* fluorite-type tin dioxide: LDA relative energy vs. the Cc polymorph -220.1 meV/atom